First-principles data

With PBEsol on r2SCAN+rVV10 geometries, we obtain for a shorted metal-ferroelectric-metal structure of Pca2_1 Hf0.5Zr0.5O2(111) with Ru(0001) as top and bottom electrodes (6 cation planes thick, ordered alloy, hcp Ru strained to fit the film, abrupt single-domain model, polarization counted from cubic fluorite, with W in place of all the outermost cations and 1 O added for each outermost cation at its top interface) (remark: not checked against measurements; such voltages were far off in lab checks, mostly with the wrong sign) a built-in voltage Vbi (top minus bottom electron barrier, D = 0) of -0.27 V.
With LDA on r2SCAN+rVV10 geometries, we obtain for a shorted capacitor of polar (Pca21) Hf0.5Zr0.5O2 (001) between Mo(110) electrodes (8 cation planes thick, ordered alloy, bcc Mo strained to fit the film, abrupt single-domain model, polarization counted from cubic fluorite, with Nb in place of all the outermost cations and 1/2 O added for each outermost cation at its top interface) (remark: not checked against measurements; such voltages were far off in lab checks, mostly with the wrong sign) a built-in voltage Vbi (top minus bottom electron barrier, D = 0) of 0.32 V.